Compound; Symmetry; experiment; Functional; Result
LuNiSi₃; Cmmm; -; DFT-HSE06; "lattice constant a 3.877 Å; lattice constant b 20.768 Å; lattice constant c 3.885 Å"
tetragonal KN₃; -; a = 6.119, c = 7.102 Å (tetragonal, single crystal, X-ray diffraction); r2SCAN+rVV10; "lattice constant a 6.054 Å; lattice constant c 6.889 Å"